[LAK on r2SCAN geometries] amorphous In-Ga-Zn oxide (In:Ga:Zn = 5:1:6), O atom (bonded to 1 In and 3 Zn; 3.70 Å from the defect) at interstitial H (charge -1; as H on metal; nearest metals Zn at 1.7 Å, Zn at 1.8 Å, Zn at 2.9 Å, Zn at 2.9 Å and In at 3.1 Å) (remark: such values missed their lab check; a learned potential made the glass; usually not the lowest form at this charge): ¹⁷O quadrupolar coupling constant C_Q = -4.62 MHz
[HSE06 on r2SCAN geometries] amorphous ternary oxide containing gallium and zinc in a mole ratio of 1 to 1, O atom (bonded to 1 Ga and 2 Zn; 2.62 Å from the defect) at an O vacancy holding one H (charge -1; as H on metal; the missing O was bonded to 2 Ga and 1 Zn; nearest metals Ga at 1.2 Å, Ga at 1.7 Å, Zn at 2.7 Å, Ga at 3.5 Å and Zn at 3.6 Å) (remark: such values missed their lab check; a learned potential made the glass; metals trap two of the electrons; the sign means little, as η is near 1): ¹⁷O quadrupolar coupling constant C_Q = 5.11 MHz
[LAK on r2SCAN geometries] amorphous ternary oxide containing gallium and zinc in a mole ratio of 5 to 1, O atom (bonded to 3 Ga; 2.80 Å from the defect) at an O vacancy holding two H (charge +2; as one H on metal and a hydroxyl; the missing O was bonded to 3 Ga; nearest metals Ga at 1.8 Å, Ga at 1.8 Å, Ga at 2.5 Å, Ga at 3.3 Å and Ga at 3.4 Å) (remark: such values missed their lab check; a learned potential made the glass): ¹⁷O quadrupolar coupling constant C_Q = 5.66 MHz
[r2SCAN with semicore states] amorphous In2O3, O atom (bonded to 3 In at 1.99 to 2.13 Å), defect-free, quenched sample 5 (remark: such values missed their lab check; a learned potential made the glass): ¹⁷O quadrupolar coupling constant C_Q = 3.66 MHz